compound; symmetry; system; functional; result
Ga4O5; Pmm2; -; r²SCAN; volume 15.2 Å^3/atom
NaCe(CO3)2; Pmc21; -; r²SCAN; formation energy from the elements -2.28 eV atom⁻¹
CrPtSb; F-43m; -; r²SCAN; "calculated density 10.23 g/cm^3; E_hull (compound itself excluded from the hull) 80 meV/atom; cohesive energy 4.25 eV atom⁻¹; total DOS at the Fermi energy 0.54 per eV per atom"
Ti2ZnB2; Cmmm; -; GGA-PBE; net spin moment 0.00 Bohr magnetons per atom
RbTlPtO2; Imm2; -; HSE; formation energy from the elements -0.70 eV atom⁻¹
LiLa2Zn2; P4/mbm; -; r²SCAN; computed band gap 0.00 eV
Mn2Be17; R-3m; transition: Curie; r2SCAN linear response, Monte Carlo; Curie point from linear-response theory 1474 K
CuCo2Se2; I4/mmm; -; r²SCAN; "calculated density 5.32 g/cm^3; E_hull (compound itself excluded from the hull) 242 meV/atom; cohesive energy 3.69 eV atom⁻¹; total DOS at the Fermi energy 0.38 per eV per atom"